Simulation summary

| compound | system | functional | remark | integrated IR absorption intensity per cell, polarised along the surface normal [km/mol] |
|---|---|---|---|---|
| amorphous SiO2 surface model (OH coverage = 4.1 nm⁻²) | band of the torsion of CH3 bonded to N (mixed with the antisymmetric Hf-N stretch of N bonded to two C and Hf; rock of CH3 bonded to N; one mode per cell) at the reacting site before the step O-H* + O-Hf(C5H5)(NMe2)2* → (O)2Hf(C5H5)(NMe2)* + HNMe2 (earlier: HfCp(NMe2)3 binds at O-H and loses NMe2 as HNMe2), lateral cell size 1.5 nm² | DFT (PBEsol) | not checked against measurements; one small patch, and a learned potential made the glass | 0.2 |